DFT results

1. tetragonal La2W4PbSiGe2C2 in I4mm, tetragonal: DFT (PBEsol) atomic volume 17 A^3/atom
2. Hf2TiS3Se3 in P3m1: rVV10 enthalpy of formation -1.4 eV per atom